Computed values

crystal; space group; case; method; remark; result
trigonal titanium dioxide; P3_121; oxygen-site chlorine, 1 of 18 replaced; vdW-DF-C09; -; "M_tot per cell 0.926 μB; maximum atom-resolved spin moment 0.270 μB"
tetragonal CsAlTe2; I4/mcm; -; PET-MAD-S 1.6 (machine-learned potential); -; "Voigt–Reuss–Hill shear modulus 10.99 GPa; Young's modulus E in the Hill approximation 27.61 GPa; c11 29.79 GPa; c12 12.30 GPa; c13 7.31 GPa; c33 61.43 GPa"
BaCuAs; P213; (001) surface, 13.2 Å film; AM05; doubtful: it includes the strain energy of another functional's geometry; surface energy per unit area 0.74 J m-2
Mn3ZnC2; P63/mmc; Cr substituting for Mn (3-fold site), 1 in 24; r2SCAN+rVV10; -; "density of states N(E) averaged over approximately E_F ± 0.4 eV 0.409 states/eV per atom; spin polarization ratio near the Fermi energy -24.69 %; M_tot per cell 57.56 μB; maximum atom-resolved spin moment 2.748 μB"
orthorhombic CrAsTe; Pca2_1; -; HSE06; -; "unit cell dimension a 6.380 Å; unit-cell edge length b 6.390 Å; cell length c 6.383 Å; crystallographic density D_x 6.497 g cm⁻³; mean nearest-neighbour (NN) spacing 2.572 Å; closest atom–atom distance 2.557 Å"
cubic Nb2CrMn; Fm-3m; -; r²SCAN; -; unit cell dimension a 6.131 Å
tetragonal ZrNi2Si2; I4/mmm; silicon-site vanadium, 1 of 10 replaced; r²SCAN; -; "unit cell dimension a 3.743 Å; cell length c 9.778 Å; average of the 5 shortest interatomic distances from the doping site 2.289 Å; per-atom volume change ΔV/V_0 1.030 %"
orthorhombic Ca4BiAsO; Cmcm; -; r²SCAN; -; "crystallographic density D_x 4.409 g cm⁻³; mean nearest-neighbour (NN) spacing 2.659 Å; unit cell dimension a 6.546 Å; unit-cell edge length b 16.10 Å; cell length c 6.578 Å; average distance from Bi to its 9 nearest neighbors 3.279 Å"
theta-tantalum nitride; -; tantalum-site scandium, 1 of 18 replaced; r2SCAN-L; -; density of states N(E) averaged over approximately E_F ± 0.4 eV 0.270 states/eV per atom
tetragonal GdScSi (100) surface; I4/mmm; film thickness 4.2 Å; HSE06; -; E_vac − E_F 3.00 eV
monoclinic silver nickelate (100) surface; C2/m; film thickness 5.2 Å; r²SCAN; -; "mean nearest-neighbour (NN) spacing 1.901 Å; film thickness (nucleus to nucleus) 3.505 Å; closest atom–atom distance 1.836 Å"
tetragonal SbVO4; I4_1md; -; sX-LDA; -; "calculated energy of the lowest unoccupied state relative to the highest occupied state 2.356 eV; maximum atom-resolved spin moment 1.946 μB"
K2CdSbH; P21/m; (100) surface, 7.1 Å film; LAK; doubtful: it includes the strain energy of another functional's geometry; surface energy per unit area 0.18 J m-2
Ag4Zn; C2/m; (110) surface, 10.2 Å film; r2SCAN+SOC; doubtful: it includes the strain energy of another functional's geometry; surface energy per unit area 1.14 J m-2
Sr3Ga4; Immm; (010) surface, 4.7 Å film; r²SCAN; -; "mean nearest-neighbour (NN) spacing 2.761 Å; film thickness (nucleus to nucleus) 4.455 Å; closest atom–atom distance 2.499 Å"
cubic niobium monoxide; Pm-3m; niobium-site rhodium, 1 of 12 replaced; AM05; doubtful: it includes the strain energy of another functional's geometry; energy of substitution 2.85 eV
tetragonal Mg2YPd5; I4/mmm; magnesium-site cadmium, 1 of 8 replaced; HSE06; -; energy of substitution 0.63 eV
monoclinic K2BF6; Cm; -; rVV10; -; density of states N(E) averaged over approximately E_F ± 0.4 eV 0.292 states/eV per atom
orthorhombic ordered Ba0.75Ca0.25Te0.75Se0.25; Amm2; -; r²SCAN; doubtful; average electron effective mass 0.39 m_0
tetragonal NaPdTl2F6; I4/mmm; neutral native palladium interstitial, 30-atom supercell, referenced to the pure elements; r2SCAN+SOC; doubtful: it includes the strain energy of another functional's geometry; formation energy E_f 1.37 eV
monoclinic TaRu5; C2/c; neutral ruthenium-on-tantalum antisite, periodic cell with 36 atoms; AM05; -; density of states N(E) averaged over approximately E_F ± 0.4 eV 1.013 states/eV per atom
TiAuAl; F-43m; (110) surface, 8.5 Å film; PBEsol; -; E_vac − E_F 4.12 eV
orthorhombic Sr3Cu2O5; Immm; oxygen-site nitrogen (site 2 of 3), 1 of 25 replaced; LDA; doubtful: it includes the strain energy of another functional's geometry; energy of substitution 4.48 eV
orthorhombic Na3AlAs2; Ibam; arsenic-site selenium, 1 of 16 replaced; r²SCAN; -; energy of substitution -0.06 eV